Simulation summary

According to r2SCAN ΔSCF on r2SCAN+rVV10 geometries, a surface Ru atom (bonded to H, 6 Al and 4 Ru, and to As of the adsorbate; 0.1 Å above the adsorbate-free surface's top heavy atom; one of 2 alike) beside reacted AsH3 (split into AsH (on Al and Ru) and 2 × H (on Ru)) on bare RuAl(110) (coverage 1.00 per nm²) (remark: its lab check passed, but had no case like this; other products may be lower) has a Ru 3d5/2 binding energy shift relative to the substrate peak of 0.35 eV, an initial-state component of the Ru 3d5/2 binding energy shift with respect to the substrate line of 0.33 eV and a final-state term of ΔE_B(Ru 3d5/2) relative to the substrate peak of 0.02 eV.